Q: What does r²SCAN give for Ta diffusion along the Σ5(210)[001] STGB in fcc Rh (remark: this method missed its lab check)?
A: The migration energy of the substitutional tantalum–rhodium vacancy complex along [001] is 1.22 eV, the migration energy of the substitutional tantalum–rhodium vacancy complex along [1-20] is 1.46 eV, the energy barrier for Ta interstitial or interstitialcy migration along [001] is 1.25 eV and the energy barrier for Ta interstitial or interstitialcy migration along [1-20] is 1.63 eV.